- MoS₂/WS₂/WS₂ van der Waals heterostructure (bottom/middle/top) in the AbA/CaC/AbA configuration, stacking order: bottom → top, anions: uppercase, in-plane lattices: strained to match: rev-vdW-DF2 (remark: not checked against measurements) Ev vs. top-surface vacuum level -5.483 eV, conduction band edge with respect to the vacuum level above the slab -4.399 eV